[DFT (r2SCAN)] BiSb3Se4Te2, sheet: ionization potential = 5.82 eV
[SevenNet-l3i5 (machine-learned potential)] Hf2Mn (Fd-3m, No. 227), Co incorporated on the Mn sublattice, 1 in every 8 substituted: substitution energy = -0.27 eV
[MACE-MPA-0 (machine-learned potential)] Ti2GaAl (Pmmm), (110) surface, 6.9 Å film: surface energy = 1.53 J/m²
[DFT-PBE] NaCuAs (P6_3/mmc, No. 194), (11-20) face, 6.1 Å thin film: surface energy = 0.77 J/m²
[DFT-PBEsol] ThBi2 (P4/nmm, No. 129), (100) face, 4.5 Å thin film: density of states within about 0.2 eV of the Fermi level = 0.496 states/eV per atom
[DFT-PBE] NiAs-type CrTe (P63/mmc), (10-10) surface, 7.2 Å film: mean distance to the nearest neighbour = 2.816 Å, distance between the film's outermost nuclei = 5.942 Å, shortest distance between two atoms = 2.813 Å
[DFT-PBE] hafnium germanate (Cmmm, No. 65): lattice constant a = 6.591 Å, lattice constant b = 6.719 Å, lattice constant c = 3.078 Å, density = 7.678 g/cm³, mean distance to the nearest neighbour = 1.961 Å, shortest distance between two atoms = 1.918 Å
[hybrid DFT (HSE06)] GeSi2N4 (Pm, No. 6), neutral Ge-site vacancy (site 2 of 2), simulation box of 42 atoms: theoretical widest gap near the Fermi level = 2.743 eV, theoretical gap between filled and empty levels = 1.124 eV, net spin moment of the cell = 4 μB, largest spin moment on one atom = 0.627 μB